Calculated properties

[r2SCAN+D3(BJ)] TiSTe [R-3m]: unit-cell edge length a = 3.580 angstrom, cell parameter along the c axis = 38.08 angstrom, calculated density = 4.893 g/cc, average nearest-neighbor distance = 2.526 angstrom
[r2SCAN+D3(BJ)] Sb4Se3 [Pnma], under 1.5 GPa pressure: unit-cell edge length a = 9.338 angstrom, b = 8.345 angstrom, cell parameter along the c axis = 10.69 angstrom, calculated density = 5.774 g/cc, average nearest-neighbor distance = 2.587 angstrom, shortest Sb–neighbor distance in the first coordination shell = 2.560 angstrom
[r2SCAN+D3(BJ)] Al2SSe2 [Imm2]: unit-cell edge length a = 3.806 angstrom, b = 11.33 angstrom, cell parameter along the c axis = 5.489 angstrom, calculated density = 3.424 g/cc, average nearest-neighbor distance = 2.274 angstrom, shortest Al nearest-neighbor distance = 2.179 angstrom
[DFT-r2SCAN] Mg2STe [P3m1], under biaxial strain of +1.5% in the (0001) plane: unit-cell edge length a = 4.350 angstrom, cell parameter along the c axis = 6.885 angstrom, calculated density = 3.065 g/cc, average nearest-neighbor distance = 2.546 angstrom, shortest Mg–neighbor distance in the first coordination shell = 2.441 angstrom, maximum distance from Mg to its first-shell neighbors = 2.810 angstrom
[DFT-HSE06] Cd5S3Se2 [I-4m2], +2% uniaxial strain along [001]: unit-cell edge length a = 4.201 angstrom, cell parameter along the c axis = 30.51 angstrom, calculated density = 5.033 g/cc, average nearest-neighbor distance = 2.588 angstrom, shortest Cd–neighbor distance in the first coordination shell = 2.561 angstrom, maximum distance from Cd to its first-shell neighbors = 2.649 angstrom
[DFT-r2SCAN] Hf2TiN [Immm]: unit-cell edge length a = 3.266 angstrom, b = 4.088 angstrom, cell parameter along the c axis = 9.721 angstrom, calculated density = 10.72 g/cc, average nearest-neighbor distance = 2.135 angstrom
[r2SCAN+D3(BJ)] ZrMoS2SeTe [P1]: unit-cell edge length a = 3.470 angstrom, b = 6.072 angstrom, cell parameter along the c axis = 6.633 angstrom, calculated density = 5.718 g/cc, average nearest-neighbor distance = 2.523 angstrom, average distance from Mo to its 6 nearest neighbors = 2.561 angstrom
[r2SCAN+D3(BJ)] 1T-TiTe2 [P-3m1], +0.5% uniaxial strain along [1-100]: unit-cell edge length a = 3.794 angstrom, cell parameter along the c axis = 6.528 angstrom, calculated density = 6.204 g/cc, average nearest-neighbor distance = 2.761 angstrom, shortest Te–neighbor distance in the first coordination shell = 2.761 angstrom, maximum distance from Te to its first-shell neighbors = 2.765 angstrom; vs experiment: unstrained TiTe2 (CdI2 type, P-3m1): a = 3.757 Å; unstrained TiTe2 (P-3m1): density 6.24 g/cm³
[DFT-r2SCAN] rutile SnO2 [P42/mnm], +1.2% uniaxial strain along [001]: unit-cell edge length a = 4.746 angstrom, cell parameter along the c axis = 3.246 angstrom, calculated density = 6.845 g/cc, average nearest-neighbor distance = 2.056 angstrom, shortest O–neighbor distance in the first coordination shell = 2.056 angstrom, maximum distance from O to its first-shell neighbors = 2.080 angstrom; vs experiment: unstrained SnO2 (rutile type, P42/mnm): a = 4.72, c = 3.16 Å; unstrained SnO2 (tetragonal, P42/mnm): density 6.85 g/cm³ (298 K)
[DFT-r2SCAN] FeCu4S4 [I-42m], under 1.5 GPa pressure: unit-cell edge length a = 5.304 angstrom, cell parameter along the c axis = 10.47 angstrom, calculated density = 4.942 g/cc, average nearest-neighbor distance = 2.278 angstrom, shortest Cu–neighbor distance in the first coordination shell = 2.274 angstrom, maximum distance from Cu to its first-shell neighbors = 2.291 angstrom
[DFT-r2SCAN] Ba3Bi2 [P-3m1]: unit-cell edge length a = 6.001 angstrom, cell parameter along the c axis = 7.536 angstrom, calculated density = 5.864 g/cc, average nearest-neighbor distance = 3.591 angstrom
[DFT-r2SCAN] SrPd2Sb [R-3m]: unit-cell edge length a = 4.612 angstrom, cell parameter along the c axis = 15.53 angstrom, calculated density = 7.351 g/cc, average nearest-neighbor distance = 2.800 angstrom